Simulation summary

r2SCAN predicts that SrTa2O6 [P-31m, no. 162] has a D_calc of 6.98 g cm⁻³, a formation energy ΔEcp relative to the most competing phases of 36 meV per atom and a crystal binding energy relative to isolated atoms of 7.12 eV per atom.

r2SCAN predicts that BeInAlS4 [I-4] has a D_calc of 3.18 g cm⁻³, a formation energy ΔEcp relative to the most competing phases of 16 meV per atom and a crystal binding energy relative to isolated atoms of 4.15 eV per atom.